DFT results

At the r2SCAN+rVV10 level, a surface Ni atom (bonded to 4 Si, and to C of the adsorbate; level with the adsorbate-free surface's top heavy atom) beside reacted acetic acid (split into C2H3O (on Ni and Si) and OH (on Si)) on clean (010)-oriented NiSi surface (Pnma convention, b shorter than a and c) (0.89 nm⁻² coverage) (remark: the thin slab distorts; the surface is metastable, as it has a lower form; other products may be lower) shows a minimum bond distance r_min(Ni–Si) of 2.24 Å, a largest bonded Ni–Si distance of 2.29 Å and a Ni–C bond length to the adsorbate of 2.21 Å.